formula	symmetry	case	theory	remark	result
YSc2InN4	Cm	uniaxial strain ε = +1% along [100]	PET-OMAD-S (machine-learned potential)	-	strain energy 1.121 meV/atom; axial stress under uniaxial loading (tensile positive) 2.914 GPa
InGa2P2As	Imm2	-1.2% uniaxial strain along [100]	GFN1-xTB (tight binding)	-	strain energy 0.963 meV/atom; axial stress under uniaxial loading (tensile positive) -1.096 GPa
Ge5Sn3	P3m1	-3.6% uniaxial strain along [0001]	PET-OMat-S (machine-learned potential)	-	strain energy 11.37 meV/atom; axial stress under uniaxial loading (tensile positive) -3.499 GPa
TaNb2N3	Cm	ε_biax = +3% in the (001) plane	PET-OMAD-S (machine-learned potential)	-	strain energy 33.51 meV/atom; average in-plane normal stress (+ tensile, − compressive) 15.94 GPa
V5B2Si T2 phase	-	uniaxial strain ε = +2% along [110]	MACE-MPA-0 (machine-learned potential)	-	strain energy 4.638 meV/atom; axial stress under uniaxial loading (tensile positive) 6.549 GPa
ThPt2Ge2	P4/nmm	ε_biax = +1% in the (001) plane	DFT-r2SCAN	doubtful	strain energy 1.834 meV/atom
Al3As2Sb	P3m1	ε_biax = -1.5% in the (11-20) plane	PET-OMat-S+D3(BJ) (machine-learned potential)	-	strain energy 4.732 meV/atom; average in-plane normal stress (+ tensile, − compressive) -2.021 GPa
BaYbPBr	R3m	-2.4% uniaxial strain along [0001]	PET-OMat-S (machine-learned potential)	doubtful: it relaxed to a cell whose proportions differ from the given one's by over 8%	strain energy 1.450 meV/atom; axial stress under uniaxial loading (tensile positive) -0.703 GPa
2H graphite (C)	-	ε_biax = +2% in the (0001) plane	vdW-DF	-	strain energy 24.73 meV/atom; average in-plane normal stress (+ tensile, − compressive) 20.34 GPa
TiSiC2	P3m1	uniaxial strain ε = +1.5% along [1-100]	DFT-PBE	-	strain energy 2.149 meV/atom; axial stress under uniaxial loading (tensile positive) 4.207 GPa
24R-SiC	-	ε_biax = +2.4% in the (0001) plane	Tersoff (force field)	-	strain energy 19.91 meV/atom; average in-plane normal stress (+ tensile, − compressive) 12.99 GPa
ZrTi2O6	C2	under biaxial strain of +1.5% in the (100) plane, other dimensions fixed	rigid-ion Morse (force field)	doubtful	strain energy 5.518 meV/atom; average in-plane normal stress (+ tensile, − compressive) 2.631 GPa